At the PBEsol level, In2B5N7 in #8 shows an E_form of -0.5 eV per atom.
According to rev-vdW-DF2, a two-dimensional crystal of Hf3TaSe8 in #10 (2-layer stack) has an energy of cleavage of 0.4 J/m².
According to r2SCAN+SOC, the (110) surface of YScPt2 in Fm-3m (7.1 Å film) has a surface formation energy of 1.2 J/m².
According to HISS, Cu substituting for Cd (site 3 of 3) in Cd3Ga2HfO8 in P1 (1 in 6) has a calculated widest gap in the density of states around EF of 3.633 eV, a calculated HOMO-LUMO gap of 3.633 eV, a total spin moment per cell of 1 μB and a largest on-site spin moment of 0.809 μB.
At the HSEsol level, a neutral H interstitial in CuO in I4/m (32-atom cell) shows a density of states within about 0.4 eV of the Fermi energy of 0.362 states/eV per atom.
According to SOGGA11, a bromine dopant on a sulfur site (site 6 of 7) in Ag4CdGe2S7 in #9 (1-in-14 replacement) has a total spin moment per cell of 0.993 μB and a largest on-site spin moment of 0.211 μB.
According to PBEsol, a neutral vacancy on the zirconium sublattice in ZrNi5Al4 in #123 (40 atoms per supercell) has a density of states within about 0.4 eV of the Fermi energy of 0.528 states/eV per atom.
According to HSE06, the (010) surface of HfZr2Ti2N5 in Immm (8.9 Å film) has a calculated band gap of 0.0 eV.
At the HSE03 level, a neutral vacancy on the tantalum sublattice in Ta4AlSi in #124 (24 atoms per supercell) shows a density of states within about 0.4 eV of the Fermi energy of 0.463 states/eV per atom.
According to PET-OMat-S (machine-learned potential), Ag6P2Te7S in #6 has an E_form of 0.0 eV per atom.
According to PBEsol, the (010) HgZn4S2Te3 surface in #8 (slab thickness = 4.1 Å) has a surface formation energy of 0.2 J/m².
At the PBEsol level, the (100) surface of Rb2CdF2Cl2 in I4/mmm (6.9 Å film) shows an E_vac − E_VBM of 5.9 eV.
According to PBEsol, the (10-11) Sr4In2Ga surface in #166 (slab thickness = 4.8 Å) has a surface formation energy of 0.6 J/m².
At the PBEsol level, an aluminum dopant on a silicon site in V3C2Si in #194 (1-in-8 replacement) shows an energy of substitution of 0.0 eV.
According to PET-MAD-S 1.6 (machine-learned potential), RuPdGa2 in #123 has a bulk modulus K of 177 GPa.
According to PBEsol, Fe substituting for Ga in B2 CoGa in Pm-3m (1 in 16) has a length of lattice vector a of 2.838 angstrom, a mean dopant-site bond length (CN = 8) of 2.455 angstrom and a per-atom volume change ΔV/V0 of -0.171 %.